H/3C-SiC(001)-2×1, reaction SiHCl(g) + H* → SiH2Cl* (insertion in a surface bond) at a surface Si atom, 1.52 nm² cell / transition-state theory on HSE06-D3(BJ)//r2SCAN+rVV10 (remark: not checked against measurements) / log rate (base 10, s⁻¹ per free site) with the gas at 1 Torr as the initial state, at 1100 °C 4.2 / log rate (base 10, s⁻¹ per free site) with the gas at 1 Torr as the initial state, at 1350 °C 3.9 / log rate (base 10, s⁻¹ per free site) with the gas at 1 Torr as the initial state, at 1600 °C 3.7 / log10 k_ads→TS (k in s⁻¹) at 1100 °C 12.0 / log10 k_ads→TS (k in s⁻¹) at 1350 °C 12.1 / log10 k_ads→TS (k in s⁻¹) at 1600 °C 12.2
α-cristobalite SiO2(101) with 4.9 single silanols per nm², reaction O-SiHCl2* + H2 → O-SiH2Cl* + HCl (co-reactant's ligand exchange; following O-H* + SiHCl3 → O-SiHCl2* + HCl; the grafted Si is bonded to one O of the surface), 1.63 nm² cell / transition-state theory on HSE06-D3(BJ)//r2SCAN+rVV10 with a CCSD(T) cluster correction (remark: r2SCAN+rVV10 missed its lab check on barriers) / lg(r/s⁻¹) per vacant site for reaction from the gas phase at 100 °C and 1 Torr -27.1 / lg(r/s⁻¹) per vacant site for reaction from the gas phase at 200 °C and 1 Torr -20.5 / lg(r/s⁻¹) per vacant site for reaction from the gas phase at 300 °C and 1 Torr -16.2 / lg(r/s⁻¹) per vacant site for reaction from the gas phase at 400 °C and 1 Torr -13.2
β-Si3N4(0001) with respective NH2 and NH surface densities of 6.0 and 6.0 nm⁻², reaction N-TaCl4* + N2H4 → N-TaCl3(NHNH2)* + HCl (co-reactant's ligand exchange; following N-H* + TaCl5 → N-TaCl4* + HCl; the grafted Ta is bonded to one N of the surface; one surface proton has also moved), 1.50 nm² cell / transition-state theory on RPBE//r2SCAN+rVV10 (remark: r2SCAN+rVV10 missed its lab check on barriers; a higher saddle may lie on the way; other bonds change too; the products lie above the transition state; this method's largest rise lies between other states) / lg(r/s⁻¹) per vacant site for reaction from the gas phase at 200 °C and 1 Torr -10.1 / lg(r/s⁻¹) per vacant site for reaction from the gas phase at 300 °C and 1 Torr -8.3 / lg(r/s⁻¹) per vacant site for reaction from the gas phase at 400 °C and 1 Torr -7.0 / log10 surface reaction rate constant (s⁻¹, from the adsorbed state, 100 °C) -5.7 / log10 surface reaction rate constant (s⁻¹, from the adsorbed state, 200 °C) -2.1 / log10 surface reaction rate constant (s⁻¹, from the adsorbed state, 300 °C) 0.2
amorphous Al2O3 with 7.2 OH per nm², reaction O-H* + InMe3 → O-InMe2* + CH4 (first ligand exchange), 1.11 nm² cell / transition-state theory on rev-vdW-DF2//r2SCAN+rVV10 (remark: r2SCAN+rVV10 missed its lab check on barriers; one patch of a glass that a learned potential made) / log rate (base 10, s⁻¹ per free site) with the gas at 1 Torr as the initial state, at 400 °C 3.9 / log10 k_ads→TS (k in s⁻¹) at 100 °C 7.8 / log10 k_ads→TS (k in s⁻¹) at 200 °C 8.9 / log10 k_ads→TS (k in s⁻¹) at 300 °C 9.6 / log10 k_ads→TS (k in s⁻¹) at 400 °C 10.0
(2×1)-reconstructed Si(100) carrying one H on every dimer atom, etch step (*Si)SiCl3 + Cl(g) → *Si• + SiCl4(g) (Cl• breaking the last Si-Si back bond; once the site has reacted with 2 HCl), 1.18 nm² cell / transition-state theory on RPBE//r2SCAN+rVV10 (remark: r2SCAN+rVV10 missed its lab check on barriers; a barrierless path may exist; semilocal DFT tends to lower or remove radicals' barriers; the path was followed in a higher electronic state; without the halogen atom's spin-orbit coupling) / lg(r/s⁻¹) per free surface site at 25 °C, starting from the gas at a pressure of 1 Torr 1.8 / lg(r/s⁻¹) per free surface site at 250 °C, starting from the gas at a pressure of 1 Torr 2.9 / lg(r/s⁻¹) per free surface site at 600 °C, starting from the gas at a pressure of 1 Torr 3.6
clean GaAs(111)A-2×2, reaction H2O(g) → OH* + H* (dissociative adsorption; OH goes to the Ga atom and H to the As atom) at two bonded surface atoms (bare Ga and bare As), 1.66 nm² cell / transition-state theory on HSE06-D3(BJ)//r2SCAN+rVV10 (remark: r2SCAN+rVV10 missed its lab check on barriers) / log rate (base 10, s⁻¹ per free site) with the gas at 1 Torr as the initial state, at 400 °C -3.6 / log rate (base 10, s⁻¹ per free site) with the gas at 1 Torr as the initial state, at 550 °C -2.4 / log rate (base 10, s⁻¹ per free site) with the gas at 1 Torr as the initial state, at 700 °C -1.6 / log10 k_ads→TS (k in s⁻¹) at 400 °C 3.0 / log10 k_ads→TS (k in s⁻¹) at 550 °C 4.7 / log10 k_ads→TS (k in s⁻¹) at 700 °C 5.8
H-passivated Ge(110), reaction SiH3CH3(g) + H* → SiH2CH3* + H2(g) (exchange with a surface group; the two bonds swap partners) at a surface Ge atom, 1.36 nm² cell / transition-state theory on ωB97M-V//r2SCAN+rVV10 (remark: not checked against measurements) / log rate (base 10, s⁻¹ per free site) with the gas at 1 Torr as the initial state, at 300 °C -18.2 / log rate (base 10, s⁻¹ per free site) with the gas at 1 Torr as the initial state, at 400 °C -15.1 / log rate (base 10, s⁻¹ per free site) with the gas at 1 Torr as the initial state, at 500 °C -12.8 / log10 k_ads→TS (k in s⁻¹) at 300 °C -10.1 / log10 k_ads→TS (k in s⁻¹) at 400 °C -6.8 / log10 k_ads→TS (k in s⁻¹) at 500 °C -4.4